hexagonal CaNi3Si2 (space group P6/mmm); r2SCAN meta-GGA; unit-cell parameter a 5.177 Å; c 3.571 Å; calculated density 5.455 g/cc; mean NN distance 2.439 Å; min. Ni–1NN distance 2.329 Å; first-shell Ni bond distance (max.) 2.589 Å